(Ca, Sn)-codoped GaN in the rocksalt structure (25% and 25% of cation sites, respectively), no applied stress, one SQS realization with cell contents Ga₂₄Ca₁₂Sn₁₂N₄₈ by r2SCAN+rVV10 (remark: this method missed its lab check) -> relative energy with respect to the wurtzite phase 242.8 meV per formula unit
Ca/Sn co-substituted GaN in the layered hexagonal phase, kept flat, with cation-site fractions of 4.17% and 4.17%, respectively, no applied stress, one SQS realization with cell contents Ga₄₄Ca₂Sn₂N₄₈ by r2SCAN+rVV10 (remark: not checked against measurements) -> relative energy with respect to the wurtzite phase 441.2 meV per formula unit
AlN:Hf,C (rock salt, Hf cation fraction 2.08%, C anion fraction 2.08%), no applied stress, one SQS realization with cell contents Al₄₇HfCN₄₇ by LDA (remark: the same calculation in r2SCAN+rVV10 missed its lab check) -> relative energy with respect to the wurtzite phase 196.6 meV per formula unit
sphalerite-structure Al₀.₆₇Sc₀.₃₃N:(Ca,Hf) with 8.33 at.% Ca and 8.33 at.% Hf relative to all cations, no applied stress, one SQS realization with cell contents Al₂₄Sc₁₆Hf₄Ca₄N₄₈ by HSE06 on r2SCAN+rVV10 geometries (remark: not checked against measurements) -> relative energy with respect to the wurtzite phase 141.5 meV per formula unit
Ga-doped zinc-blende Zn₀.₆₇Mg₀.₃₃O (8.33% of cation sites) with 4.17% compensating cation vacancies, no applied stress, one SQS realization with cell contents Zn₂₆Mg₁₆Ga₄O₄₈ by GGA-PBEsol (remark: not checked against measurements) -> relative energy with respect to the wurtzite phase 29.9 meV per formula unit
layered hexagonal (held flat) Al0.75Sc0.25N with C on 4.17% of the anion sites and O on 4.17% of the anion sites, no applied stress, one SQS realization with cell contents Al₃₆Sc₁₂C₂N₄₄O₂ by r2SCAN+rVV10 (remark: not checked against measurements) -> relative energy with respect to the wurtzite phase 112.9 meV per formula unit
sphalerite-structure ZnO:(Na,Al) with 25 at.% Na and 25 at.% Al relative to all cations, no applied stress, one SQS realization with cell contents Zn₂₄Na₁₂Al₁₂O₄₈ by r2SCAN+rVV10 (remark: not checked against measurements) -> relative energy with respect to the wurtzite phase 32.1 meV per formula unit
h-BN-like ZnO with 4.17% Ce and 4.17% compensating vacancies on the cation sublattice, constrained to be planar, no applied stress, one SQS realization with cell contents Zn₄₄Ce₂O₄₈ by LDA (remark: not checked against measurements) -> relative energy with respect to the wurtzite phase 128.4 meV per formula unit
cubic zinc-blende ZnS with 25% of the cations substituted by Mg, no applied stress, one SQS realization with cell contents Zn₃₆Mg₁₂S₄₈ by LDA (remark: not checked against measurements) -> relative energy with respect to the wurtzite phase -0.8 meV per formula unit
layered hexagonal phase of AlN with an iron cation fraction of 8.33%, constrained to stay flat, no applied stress, one SQS realization with cell contents Al₄₄Fe₄N₄₈ by LDA (remark: not checked against measurements; a structure wasn't relaxed in its final electronic state) -> relative energy with respect to the wurtzite phase 138.8 meV per formula unit
sphalerite-structure AlN:(Sr,Ti) with 8.33 at.% Sr and 8.33 at.% Ti relative to all cations, no applied stress, one SQS realization with cell contents Al₄₀Sr₄Ti₄N₄₈ by HSE06 on r2SCAN+rVV10 geometries (remark: not checked against measurements) -> relative energy with respect to the wurtzite phase 50.7 meV per formula unit
sphalerite-structure GaN:(Be,Zr) with 16.7 at.% Be and 16.7 at.% Zr relative to all cations, no applied stress, one SQS realization with cell contents Ga₃₂Be₈Zr₈N₄₈ by r²SCAN (remark: not checked against measurements; sensitive to the k-mesh or electronic state) -> relative energy with respect to the wurtzite phase 25.9 meV per formula unit